trigonal La3Mg2In [P-3m1]
functional: isotropic Eliashberg theory in r2SCAN
isotropic Migdal–Eliashberg critical temperature: 2.0 K

rhombohedral Bi2GeTe4 [R-3m]
functional: r2SCAN with spin-orbit coupling
valence-band-edge spin splitting calculated with r²SCAN: 0.000 meV
valence-band-edge Rashba constant calculated with r²SCAN: 0.00 eV Å
spin splitting at the bottom of the conduction band with the r2SCAN meta-GGA: 0.000 meV
Rashba coupling strength αR at the bottom of the conduction band in r2SCAN: 0.00 eV Å
valence-band-edge valley splitting calculated with r²SCAN: 0.000 meV